orthorhombic BaCu$_2$SnSe$_4$ (CBTSe) [Ama2] was studied in r2SCAN+rVV10, where its D$_{calc}$ equals 5.56 g/cm³, its E$_{compound}$ − E$_{competing}$ phases equals 4 meV per atom and its E$_{coh}$ equals 3.97 eV/atom. In experiments on it, the density is 5.555 g/cm³ (orthorhombic, X-ray density).
rhombohedral lanthanum ferrite was studied in r2SCAN+U, where its D$_{calc}$ equals 6.63 g/cm³ and its E$_{compound}$ − E$_{competing}$ phases equals 6 meV per atom. As measured, LaFeO3 (orthorhombic perovskite, Pbnm setting, Pnma) has a density of 6.656 g/cm³ (X-ray density).
Within DFT (r2SCAN), rhombohedral Y$_6$MoO$_{12}$ [R-3] is found to have a D$_{calc}$ of 5.33 g/cm³, an E$_{compound}$ − E$_{competing}$ phases of -1 meV per atom and an E$_{coh}$ of 6.95 eV/atom.
Within DFT (r2SCAN), SrCoO2 [Cmcm] is found to have a D$_{calc}$ of 5.40 g/cm³, an E$_{compound}$ − E$_{competing}$ phases of 43 meV per atom and an E$_{coh}$ of 5.11 eV/atom.
Within r2SCAN+rVV10, TcZn15Sn16Sb16P16 [#1] is found to have a D$_{calc}$ of 5.35 g/cm³, an E$_{compound}$ − E$_{competing}$ phases of 63 meV per atom, an E$_{coh}$ of 3.07 eV/atom and a D(E$_F$) of 0.00 per eV per atom.
monoclinic Ba(SCN)$_2$ (barium thiocyanate) [C2/c] was studied in r2SCAN+rVV10, where its D$_{calc}$ equals 2.89 g/cm³, its E$_{compound}$ − E$_{competing}$ phases equals 144 meV per atom and its E$_{coh}$ equals 5.37 eV/atom.
tetragonal In$_9$SnTe$_6$ [I4/m] was studied in r2SCAN+rVV10, where its D$_{calc}$ equals 6.64 g/cm³, its E$_{compound}$ − E$_{competing}$ phases equals 91 meV per atom, its E$_{coh}$ equals 2.88 eV/atom and its D(E$_F$) equals 0.28 per eV per atom.
Within DFT (r2SCAN), Cu3Se2 [P-421m] is found to have a D$_{calc}$ of 6.68 g/cm³, an E$_{compound}$ − E$_{competing}$ phases of -29 meV per atom, an E$_{coh}$ of 3.54 eV/atom and a D(E$_F$) of 0.77 per eV per atom. In the lab, Cu3Se2 (P-421m) shows a density of 6.604 g/cm³ (umangite, tetragonal, 298 K, natural mineral).
orthorhombic Ca$_2$PbO$_4$ (calcium plumbate) [Pbam] was studied in DFT (r2SCAN), where its D$_{calc}$ equals 6.04 g/cm³, its E$_{compound}$ − E$_{competing}$ phases equals -41 meV per atom and its E$_{coh}$ equals 4.98 eV/atom.
TiFe7 [Im-3m] was studied in DFT (r2SCAN), where its D$_{calc}$ equals 7.58 g/cm³, its E$_{compound}$ − E$_{competing}$ phases equals 25 meV per atom, its E$_{coh}$ equals 4.72 eV/atom and its D(E$_F$) equals 0.75 per eV per atom.
orthorhombic NbSeOF$_7$ [Pnma] was studied in r2SCAN+rVV10, where its D$_{calc}$ equals 3.62 g/cm³, its E$_{compound}$ − E$_{competing}$ phases equals -10 meV per atom and its E$_{coh}$ equals 4.47 eV/atom.
tetragonal MgHgZn$_2$Se$_4$ [I-4] was studied in DFT (r2SCAN), where its D$_{calc}$ equals 5.55 g/cm³, its E$_{compound}$ − E$_{competing}$ phases equals 13 meV per atom and its E$_{coh}$ equals 2.75 eV/atom.